Crystal & Symmetry & System & Method & Remark & Result \\
\hline
tetragonal Sr$_{2}$Zn$_{3}$As$_{2}$O$_{2}$ (100) surface & I4/mmm & 4.1 Å film & vdW-DF-C09 & - & EA 2.34 eV \\
tetragonal MnFe$_{2}$PtNi$_{2}$ (110) surface & P4mm & 3.7 Å film & DFT-HSE06 & not the ground state; doubtful: it includes the strain energy of another functional's geometry & surface energy γ 1.83 J m⁻² \\
monoclinic Ga$_{7}$P$_{4}$As$_{3}$ & Cm & sulfur atom occupying an arsenic lattice site (site 2 of 3), 1 in 9 & DFT-PBEsol & doubtful & substitutional energy 0.19 eV \\
orthorhombic Ta$_{2}$W$_{2}$MoSi$_{10}$ & Fmm2 & vanadium atom occupying a tantalum lattice site (site 1 of 2), 1 in 6 & DFT-PBEsol & - & average DOS within approximately ±0.4 eV of the Fermi level 0.232 states/eV per atom \\
tetragonal ZrNiSi & I4/mmm & - & DFT-HSE06 & - & computed band gap E$_{g}$ 0.00 eV \\
triclinic In$_{3}$Ga$_{4}$AsSb$_{6}$ & P1 & neutral antimony vacancy defect (site 2 of 6), 28-atom cell, from the pure elements & DFT-r2SCAN & - & formation energy E$_{f}$ 2.51 eV \\
tetragonal TiRu$_{2}$Pt$_{2}$Al$_{3}$ (110) surface & P4mm & 8.7 Å film & DFT-PBEsol & - & electron work function 4.72 eV \\
cubic NbCo$_{4}$Cu & F$\bar{4}$3m & iridium atom occupying a cobalt lattice site, 1 in 16 & DFT-r2SCAN & - & a-axis length 6.675 Å; average of the 6 shortest interatomic distances from the doping site 2.455 Å; lattice volume change on a per-atom basis 1.966 % \\
monoclinic Hf$_{4}$PtS$_{10}$ & C2/m & two-dimensional structure, 1 layer & vdW-DF-C09 & - & average electron effective mass 0.65 m_0 \\
tetragonal MgSc$_{2}$Co (110) surface & P4/mmm & 8.8 Å film & WC & - & magnetic moment 0.00 Bohr magnetons per atom \\
trigonal VMo$_{2}$CrN$_{4}$ & P3m1 & - & MACE-MPA-0 (machine-learned potential) & - & formation enthalpy -0.58 eV atom⁻¹ \\
Ca2In8Ga & Cmmm & Ge substituting for In (site 3 of 3), 1 in 24 & DFT (LDA) & doubtful: it includes the strain energy of another functional's geometry & substitutional energy 0.35 eV \\